According to OFR2, trigonal As<sub>2</sub>Cu<sub>2</sub>U [P-3m1] has a density of states within about 0.4 eV of the Fermi level of 0.595 states/eV per atom, a spin polarisation near the Fermi level of 85.70 % and a largest spin moment on one atom of 2.010 μB.

According to HSE, tetragonal Co<sub>2</sub>Ga<sub>2</sub>Sr [I4/mmm] has a density of states within about 0.4 eV of the Fermi level of 0.296 states/eV per atom.

According to rev-vdW-DF2, tetragonal Al<sub>12</sub>NbZr<sub>3</sub> [P4mm] has a density of states within about 0.4 eV of the Fermi level of 0.300 states/eV per atom.

According to HISS, Ru3RhAl4 [P4/mmm] (remark: doubtful) has a density of states within about 0.4 eV of the Fermi level of 0.398 states/eV per atom.